DFT results

r²SCAN gives a two-dimensional structure of MgCd₂Cl₆ a calculated largest gap near E_F of 4.879 eV and a calculated gap between the highest occupied and lowest unoccupied levels of 4.879 eV.
r2SCAN+D3(BJ) gives Cu substituting for Si in orthorhombic SiS2 (Ibam) (1 in 12) a total spin moment per cell of 1 Bohr magnetons and a max. atomic spin moment m_s of 0.202 Bohr magnetons.
PBEsol gives a Zn_Ni center (6-fold site) in CaCu5-type lanthanum pentanickel (P6/mmm) (x_Zn = 10%) (remark: doubtful: the average over energy may be far from the value at the Fermi level itself, and can even change the other way) a mean density of states in a window of roughly ±0.4 eV centred on E_F of 1.041 states/eV per atom.
r²SCAN predicts that an Al_Ta center in alpha-tantalum hemicarbide (P3̄m1) (substituted fraction x = 1/18) has a ΔE_sub of 1.78 eV.